DFT results

Within PET-MAD-S 1.6 (machine-learned potential), trigonal NbHfC (P3m1) (remark: doubtful: the cell is unstable against strain in DFT) is found to have an arithmetic mean of the Voigt and Reuss shear moduli of 72.71 GPa, a VRH Young's modulus of 190.4 GPa, a second-order elastic constant C11 of 325.5 GPa, a second-order elastic constant C12 of 82.87 GPa, a second-order elastic constant C13 of 85.24 GPa and a second-order elastic constant C33 of 338.6 GPa.
Within SevenNet-0 (machine-learned potential), orthorhombic Ba2GaSi (Amm2) is found to have an arithmetic mean of the Voigt and Reuss shear moduli of 10.18 GPa, a VRH Young's modulus of 26.80 GPa, a Hill-averaged Poisson ratio of 0.316, a longitudinal wave speed cL in a polycrystal of 2.881 km/s, a transverse acoustic velocity vT in polycrystalline form of 1.494 km/s and a Debye temperature ΘD from the average sound velocity of 153.8 K.
tetragonal ordered Ta0.5Nb0.5Ru2Rh (P4/mmm) was studied in PET-OMat-S (machine-learned potential), where its arithmetic mean of the Voigt and Reuss shear moduli equals 116.9 GPa, its VRH Young's modulus equals 303.5 GPa, its second-order elastic constant C11 equals 436.3 GPa, its second-order elastic constant C12 equals 118.8 GPa, its second-order elastic constant C13 equals 204.2 GPa and its second-order elastic constant C33 equals 330.3 GPa.
rhombohedral RbLaO2 (R-3m) was studied in PET-OMAD-S (machine-learned potential), where its arithmetic mean of the Voigt and Reuss shear moduli equals 60.06 GPa, its VRH Young's modulus equals 147.0 GPa, its second-order elastic constant C11 equals 180.2 GPa, its second-order elastic constant C12 equals 50.57 GPa, its second-order elastic constant C13 equals 12.26 GPa and its second-order elastic constant C33 equals 294.6 GPa.
Within PET-OMat-S (machine-learned potential), monoclinic SrSnS2 (Pm) is found to have an arithmetic mean of the Voigt and Reuss shear moduli of 19.18 GPa, a VRH Young's modulus of 49.19 GPa, a Hill-averaged Poisson ratio of 0.282, a longitudinal wave speed cL in a polycrystal of 3.918 km/s, a transverse acoustic velocity vT in polycrystalline form of 2.158 km/s and a Debye temperature ΘD from the average sound velocity of 237.9 K.
rhombohedral La6BiAsO12 (R-3) was studied in DFT-PBEsol, where its arithmetic mean of the Voigt and Reuss shear moduli equals 38.81 GPa, its VRH Young's modulus equals 105.1 GPa, its second-order elastic constant C11 equals 200.1 GPa, its second-order elastic constant C12 equals 92.28 GPa, its second-order elastic constant C13 equals 101.6 GPa and its second-order elastic constant C33 equals 122.4 GPa.
Within PET-MAD-S 1.6 (machine-learned potential), monoclinic Cs2AcLaS4 (P2/m) is found to have an arithmetic mean of the Voigt and Reuss shear moduli of 23.95 GPa, a VRH Young's modulus of 60.06 GPa, a Hill-averaged Poisson ratio of 0.254, a longitudinal wave speed cL in a polycrystal of 3.924 km/s, a transverse acoustic velocity vT in polycrystalline form of 2.253 km/s and a Debye temperature ΘD from the average sound velocity of 231.3 K.
Within PET-MAD-S 1.6 (machine-learned potential), tetragonal TiRu4 (I4/m) is found to have an arithmetic mean of the Voigt and Reuss shear moduli of 100.4 GPa, a VRH Young's modulus of 264.0 GPa, a second-order elastic constant C11 of 337.4 GPa, a second-order elastic constant C12 of 193.2 GPa, a second-order elastic constant C13 of 190.2 GPa and a second-order elastic constant C33 of 317.7 GPa.
rhombohedral CaTaO3 (R3c) was studied in MACE-MPA-0 (machine-learned potential), where its arithmetic mean of the Voigt and Reuss shear moduli equals 53.41 GPa, its VRH Young's modulus equals 145.4 GPa, its second-order elastic constant C11 equals 273.4 GPa, its second-order elastic constant C12 equals 160.1 GPa, its second-order elastic constant C13 equals 146.6 GPa and its second-order elastic constant C33 equals 175.8 GPa.
rhombohedral ordered In0.2Ga0.8As (R3m) was studied in PET-OMat-S (machine-learned potential), where its arithmetic mean of the Voigt and Reuss shear moduli equals 33.43 GPa, its VRH Young's modulus equals 83.61 GPa, its second-order elastic constant C11 equals 104.6 GPa, its second-order elastic constant C12 equals 33.18 GPa, its second-order elastic constant C13 equals 27.69 GPa and its second-order elastic constant C33 equals 116.4 GPa.
trigonal CGeSi4 (P3m1) was studied in DFT-PBEsol, where its arithmetic mean of the Voigt and Reuss shear moduli equals 57.48 GPa, its VRH Young's modulus equals 144.7 GPa, its second-order elastic constant C11 equals 160.5 GPa, its second-order elastic constant C12 equals 61.30 GPa, its second-order elastic constant C13 equals 55.00 GPa and its second-order elastic constant C33 equals 249.0 GPa.
Within PET-OMAD-S (machine-learned potential), orthorhombic Al5N3PAs (Imm2) is found to have an arithmetic mean of the Voigt and Reuss shear moduli of 54.84 GPa, a VRH Young's modulus of 144.6 GPa, a Hill-averaged Poisson ratio of 0.319, a calculated Vickers hardness (empirical relation) of 8.282 GPa, a longitudinal wave speed cL in a polycrystal of 7.864 km/s and a transverse acoustic velocity vT in polycrystalline form of 4.057 km/s.
Within PET-OMAD-S (machine-learned potential), orthorhombic ordered W0.5Mo0.5Ru (Cmmm) is found to have an arithmetic mean of the Voigt and Reuss shear moduli of 106.7 GPa, a VRH Young's modulus of 286.4 GPa, a Hill-averaged Poisson ratio of 0.342, a longitudinal wave speed cL in a polycrystal of 5.664 km/s, a transverse acoustic velocity vT in polycrystalline form of 2.776 km/s and a Debye temperature ΘD from the average sound velocity of 381.1 K.
tetragonal Sr4GeSe5 (I4) was studied in PET-OMAD-S (machine-learned potential), where its arithmetic mean of the Voigt and Reuss shear moduli equals 25.00 GPa, its VRH Young's modulus equals 62.75 GPa, its second-order elastic constant C11 equals 95.45 GPa, its second-order elastic constant C12 equals 22.26 GPa, its second-order elastic constant C13 equals 13.19 GPa and its second-order elastic constant C33 equals 96.03 GPa.
Within PET-OMAD-S (machine-learned potential), MgTiCu2 (Fm-3m) is found to have an arithmetic mean of the Voigt and Reuss shear moduli of 53.08 GPa, a VRH Young's modulus of 136.8 GPa, a second-order elastic constant C11 of 144.0 GPa, a second-order elastic constant C12 of 89.39 GPa, a second-order elastic constant C44 of 82.64 GPa and a Hill-averaged Poisson ratio of 0.288.
TiZrCrMo3 (R3m) was studied in DFT-HSE06, where its arithmetic mean of the Voigt and Reuss shear moduli equals 67.99 GPa, its VRH Young's modulus equals 184.0 GPa, its second-order elastic constant C11 equals 315.6 GPa, its second-order elastic constant C12 equals 162.0 GPa, its second-order elastic constant C13 equals 159.6 GPa and its second-order elastic constant C33 equals 289.7 GPa.